Calculated properties

[HSE06] magnesium monoxide (Fm-3m, no. 225), complex of a B dopant on a Mg site and a B dopant on a Mg site, charge +1, spin 1/2, about C2 symmetry, nucleus: B with 3 O at 1.43 to 1.49 Å, 1 B at 1.82 Å and 3 Mg at 2.43 to 2.44 Å, part of the defect and with the most spin, mean of 2 alike (remark: this charge is never the stable one; in a test radical the isotropic part was over 25% off the all-electron value): principal ¹¹B hyperfine value (smallest in size) = 150 MHz, principal ¹¹B hyperfine value (middle in size) = 150 MHz, principal ¹¹B hyperfine value (largest in size) = 235 MHz, core-polarization part of the isotropic ¹¹B hyperfine coupling = -27.2 MHz
[HSE06] BN (F-43m), Cu on B's site, charge 0, spin 1, about C2v symmetry, nucleus: B with 4 N at 1.54 to 1.57 Å, 2.59 Å from the atom with the most spin, mean of 2 alike (remark: in a test radical the isotropic part was over 25% off the all-electron value): principal ¹¹B hyperfine value (smallest in size) = -2.21 MHz, principal ¹¹B hyperfine value (middle in size) = -5.09 MHz, principal ¹¹B hyperfine value (largest in size) = -6.10 MHz, core-polarization part of the isotropic ¹¹B hyperfine coupling = 0.44 MHz